At the r2SCAN meta-GGA level, N on O's site in amorphous InGaZnO4 (at an O site originally bonded to Ga at 1.83 Å, In at 2.11 Å, In at 2.18 Å, In at 2.27 Å) (remark: a learned potential made the glass; not checked against measurements, and a related check on crystals missed; one site in one model) shows a reaction energy for filling the oxygen vacancy with ½N$_2$ (charge state 0 → -1, Fermi level at the CBM, negative if favorable) of 0.20 eV and a reaction energy for filling the oxygen vacancy with ½N$_2$ (charge state +2 → -1, Fermi level at the CBM, negative if favorable) of 0.08 eV.